| compound | system | theory | remark | result |
|---|---|---|---|---|
| a-InGaZnO (In:Ga:Zn = 2:1:1) | 36 In atoms, defect-free, quenched sample 4 | LAK on r²SCAN geometries | such values missed their lab check, which had only other elements; a learned potential made the glass | average magnitude of the ¹¹⁵In quadrupole coupling constant C_Q over all In atoms 207 MHz; mean absolute ¹¹⁵In quadrupolar coupling constant C_Q over the 16 sites coordinated by 5 O atoms 239 MHz; mean absolute ¹¹⁵In quadrupolar coupling constant C_Q over the 20 sites coordinated by 6 O atoms 181 MHz |
| amorphous InGaZnO4 (cooled at 3 K/ps) | defect-free | DFT (r2SCAN) | such values missed their lab check, which had only other elements; a learned potential made the glass | site- and sample-averaged magnitude of the quadrupolar coupling C_Q for ¹¹⁵In (7 quenched samples) 208 MHz; mean absolute ¹¹⁵In quadrupolar coupling constant C_Q (minimum of 7 quenched samples) 181 MHz; highest per-sample mean magnitude of the ¹¹⁵In nuclear quadrupole coupling constant C_Q across 7 quenched samples 227 MHz; scatter (1σ) of the mean size of the quadrupole coupling C_Q of ¹¹⁵In (over 7 quenched samples) 14 MHz |
| a-InGaZnO (In:Ga:Zn = 1:1:2) | 18 In atoms, defect-free, quenched sample 3 | LAK on r²SCAN geometries | such values missed their lab check, which had only other elements; a learned potential made the glass | average magnitude of the ¹¹⁵In quadrupole coupling constant C_Q over all In atoms 203 MHz; mean absolute ¹¹⁵In quadrupolar coupling constant C_Q over the 11 sites coordinated by 5 O atoms 214 MHz; mean absolute ¹¹⁵In quadrupolar coupling constant C_Q over the 6 sites coordinated by 6 O atoms 192 MHz |
| a-InGaZnO (In:Ga:Zn = 1:3:2) | 12 In atoms, defect-free, quenched sample 5 | DFT (r2SCAN) | such values missed their lab check, which had only other elements; a learned potential made the glass | average magnitude of the ¹¹⁵In quadrupole coupling constant C_Q over all In atoms 196 MHz; mean absolute ¹¹⁵In quadrupolar coupling constant C_Q over the 7 sites coordinated by 5 O atoms 215 MHz; mean absolute ¹¹⁵In quadrupolar coupling constant C_Q over the 5 sites coordinated by 6 O atoms 168 MHz |
| a-InGaZnO (In:Ga:Zn = 3:1:1) | 42 In atoms, defect-free, quenched sample 1 | r²SCAN with semicore states | such values missed their lab check, which had only other elements; a learned potential made the glass | average magnitude of the ¹¹⁵In quadrupole coupling constant C_Q over all In atoms 202 MHz; mean absolute ¹¹⁵In quadrupolar coupling constant C_Q over the 21 sites coordinated by 5 O atoms 199 MHz; mean absolute ¹¹⁵In quadrupolar coupling constant C_Q over the 20 sites coordinated by 6 O atoms 198 MHz |